Computed values

1. tetragonal intermetallic Ir₃Al (#140), +2% biaxial strain parallel to (001), zero out-of-plane strain: DFT-r2SCAN density of states N(E) averaged over approximately EF ± 0.2 eV 0.756 states/eV per atom, elastic strain energy 22.61 meV/atom, average in-plane normal stress (+ tensile, − compressive) 12.08 GPa
2. monoclinic zirconium titanium carbide Zr₂Ti₂C₃ (#12): SOGGA11 density of states N(E) averaged over approximately EF ± 0.2 eV 0.440 states/eV per atom
3. tetragonal manganese iron germanide MnFeGe₂ (#123), with the lattice vectors of MnFeSi₂: DFT-r2SCAN density of states N(E) averaged over approximately EF ± 0.2 eV 0.519 states/eV per atom, average electron speed at the Fermi level 3.933 10⁵ m/s, near-EF spin polarization -59.30 %, G_Hill 108.0 GPa, modulus of elasticity (Hill average) 292.8 GPa, elastic stiffness coefficient c11 454.9 GPa
4. Cr3Si-type Mo₃Al: MN12-SX density of states N(E) averaged over approximately EF ± 0.2 eV 0.361 states/eV per atom
5. tetragonal manganese copper cobalt selenide Mn₂CuCoSe₄ (#111): optB88-vdW (remark: doubtful) density of states N(E) averaged over approximately EF ± 0.2 eV 0.509 states/eV per atom, near-EF spin polarization 84.71 %, highest spin moment of any atom 3.495 μ_B
6. tetragonal intermetallic CuNi₂In (#119): optB86b-vdW+SOC density of states N(E) averaged over approximately EF ± 0.2 eV 0.583 states/eV per atom
7. tetragonal C1 Ge4 Si4 Sn1 (#119): DFT-r2SCAN density of states N(E) averaged over approximately EF ± 0.2 eV 0.133 states/eV per atom
8. Mn4Pd5 (I4/mmm), on the lattice of Mn4Co5: DFT-PBEsol density of states N(E) averaged over approximately EF ± 0.2 eV 1.148 states/eV per atom
9. tetragonal intermetallic Nb₂Co₃Al (#123): vdW-DF-C09 density of states N(E) averaged over approximately EF ± 0.2 eV 0.888 states/eV per atom
10. orthorhombic intermetallic MoRu₃ (#25): LDA (VWN) density of states N(E) averaged over approximately EF ± 0.2 eV 0.918 states/eV per atom, average electron speed at the Fermi level 4.532 10⁵ m/s
11. NbAu2 (P6/mmm), +2% biaxial strain in the (0001) plane: DFT-HSE06 density of states N(E) averaged over approximately EF ± 0.2 eV 0.201 states/eV per atom
12. cubic intermetallic GaCdBi₂ (#225): DFT-HSE06 (remark: doubtful) density of states N(E) averaged over approximately EF ± 0.2 eV 0.414 states/eV per atom, average electron speed at the Fermi level 10.72 10⁵ m/s
13. orthorhombic intermetallic Ca₂RuCoSn₄ (#38), (001)-plane biaxial strain: +1.5%: DFT-HSE06 (remark: doubtful) density of states N(E) averaged over approximately EF ± 0.2 eV 0.414 states/eV per atom
14. tetragonal hafnium zirconium nitride Hf₄ZrN₄ (#87), (001)-plane biaxial strain: -1%: r²SCAN+SOC (remark: doubtful: the average over energy may be far from the value at the Fermi level itself, and can even change the other way) density of states N(E) averaged over approximately EF ± 0.2 eV 0.431 states/eV per atom
15. monoclinic niobium molybdenum chromium carbide NbMoCr₃C₂ (#8), uniaxial strain ε = +1% along [001]: DFT-HSE06 (remark: doubtful: the average over energy may be far from the value at the Fermi level itself, and can even change the other way) density of states N(E) averaged over approximately EF ± 0.2 eV 0.400 states/eV per atom
16. monoclinic intermetallic MoTa₂Nb₄ (#12), at 9 gigapascals: DFT-PBEsol density of states N(E) averaged over approximately EF ± 0.2 eV 1.073 states/eV per atom
17. Ti2Rh (I4/mmm), +3% uniaxial strain along [001]: vdW-DF-cx density of states N(E) averaged over approximately EF ± 0.2 eV 0.474 states/eV per atom, average electron speed at the Fermi level 4.143 10⁵ m/s
18. orthorhombic intermetallic NdIr₂Cd (#51): PBEsol+SOC density of states N(E) averaged over approximately EF ± 0.2 eV 0.957 states/eV per atom
19. B27 TiSi, applied [010]–[001] shear of +1.5%: DFT (LDA) density of states N(E) averaged over approximately EF ± 0.2 eV 0.319 states/eV per atom
20. WC-type ZrTe, uniaxial strain ε = -3% along [1-100]: AM05 density of states N(E) averaged over approximately EF ± 0.2 eV 0.151 states/eV per atom, average electron speed at the Fermi level 3.195 10⁵ m/s
21. orthorhombic Al3 Au2 Hf1 Pt1 Zr2 (#38), (001)-plane biaxial strain: -1.5%: DFT (LDA) density of states N(E) averaged over approximately EF ± 0.2 eV 0.377 states/eV per atom
22. tetragonal Cd2 Se1 Te1 (#129): rev-vdW-DF2 density of states N(E) averaged over approximately EF ± 0.2 eV 0.353 states/eV per atom
23. tetragonal Cd1 S1 Sn1 Te1 (#119): DFT-r2SCAN density of states N(E) averaged over approximately EF ± 0.2 eV 0.172 states/eV per atom
24. orthorhombic La5 P4 Sb1 (#71), with the lattice vectors of La₅As₄Sb: MS-PBEl density of states N(E) averaged over approximately EF ± 0.2 eV 0.061 states/eV per atom